[PBEsol on HSE06 geometries] AlN, aluminum self-interstitial (Al_i), charge 0, spin 1/2, about Cs symmetry, nucleus: Al with 3 N at 1.85 to 2.00 Å and 6 Al at 2.30 to 2.57 Å, part of the defect, 2.3 Å from the atom with the most spin (remark: the isotropic part lacks core polarization): isotropic component of the aluminum-27 hyperfine interaction = 17.4 MHz, ²⁷Al dipolar hyperfine coupling b (A_∥ = a_iso + 2b) = 17.3 MHz
[PBEsol on HSE06 geometries] diamond cubic Si [Fd-3m], B on Si's site next to interstitial Mn, charge +1, spin 5/2, about C3v symmetry, nucleus: Si with 1 B at 2.09 Å and 3 Si at 2.39 Å, 4.3 Å from the atom with the most spin (remark: the isotropic part lacks core polarization): isotropic ²⁹Si hyperfine parameter A_iso = -6.39 MHz, anisotropic ²⁹Si hyperfine constant b (A∥ = a + 2b) = -0.67 MHz